At the DFT-r2SCAN level, KV10S4 (P4/mmm, No. 123) shows a formation energy of -0.7 eV per atom.
According to DFT-r2SCAN, GaTaF6 (P1, No. 1) has a formation energy of -3.1 eV per atom.
At the DFT-r2SCAN level, LaPdGa6 (P4/mmm, No. 123) shows a formation energy of -0.6 eV per atom.
According to DFT-r2SCAN, TlGa3F12 (R-3m) has a formation energy of -2.6 eV per atom.
At the DFT-r2SCAN level, olivine-type cadmium orthogermanate shows a formation energy of -1.6 eV per atom.
At the DFT-r2SCAN level, Ni3InN (Cmcm, No. 63) shows a formation energy of 0.0 eV per atom.
At the r2SCAN+rVV10 level, aluminum arsenide (Pbca, No. 61) shows a formation energy of -0.5 eV per atom. Measurements on AlAs (F-43m) find a formation enthalpy of -27.8 kcal/mol (298 K).
At the DFT-r2SCAN level, Zr3InN (Cmcm, No. 63) shows a formation energy of -1.1 eV per atom.
At the DFT-r2SCAN level, Ag2Hg2SiSeS4 (P21, No. 4) shows a formation energy of -0.4 eV per atom.
At the DFT-PBEsol level, scheelite-type yttrium orthovanadate (I41/a, No. 88) shows a formation energy of -3.1 eV per atom.
According to DFT-r2SCAN, Sr4MgTe5 (I4, No. 79) has a formation energy of -1.8 eV per atom.
At the DFT-r2SCAN level, Hf2AuC (P4/nmm) shows a formation energy of -0.8 eV per atom.
At the r2SCAN+rVV10 level, Ga(NH3)(NH2)F2 (Pc, No. 7) shows a formation energy of -1.1 eV per atom.
At the DFT-r2SCAN level, Ir3Te6S2 (R-3, No. 148) shows a formation energy of -0.2 eV per atom.
According to DFT-r2SCAN, Ti7Rh10Ga3 (Cm) has a formation energy of -0.9 eV per atom.
According to DFT-r2SCAN, columbite calcium metaniobate has a formation energy of -3.1 eV per atom. In experiments on CaNb2O6 (Pbcn), the formation enthalpy is -2675.2 kJ/mol (298 K).
According to DFT-r2SCAN, L21 Ni2ZnGe has a formation energy of -0.2 eV per atom.
At the r2SCAN+rVV10 level, Y12Bi3PdSe8 (C2/m, No. 12) shows a formation energy of -1.7 eV per atom.
According to DFT-r2SCAN, U8Al23 (P4/mmm, No. 123) (spin polarisation off) has a formation energy of 0.0 eV per atom.
According to DFT-r2SCAN, TaSb3O8 (Pc, No. 7) has a formation energy of -2.0 eV per atom.
According to r2SCAN+rVV10, CuAu2TaTe4 (P-42m, No. 111) has a formation energy of -0.2 eV per atom.
According to DFT-r2SCAN, Y8Rh3Pd21 (P4mm, No. 99) has a formation energy of -0.8 eV per atom.
According to DFT-r2SCAN, Sn4NbO6 (P21212, No. 18) has a formation energy of -1.7 eV per atom.
At the DFT-r2SCAN level, InV2O5 (Cmcm) shows a formation energy of -2.4 eV per atom.